Computed values

We ran DFT (r2SCAN) on CuPdRbCsCl6 (space group #119) (remark: doubtful: the cell and its end members may not have kept one structure) and found that its ΔH_mix relative to Cs2PdCuCl6 (I4/mmm) and Rb2PdCuCl6 (I4/mmm) is 2.344 meV per atom.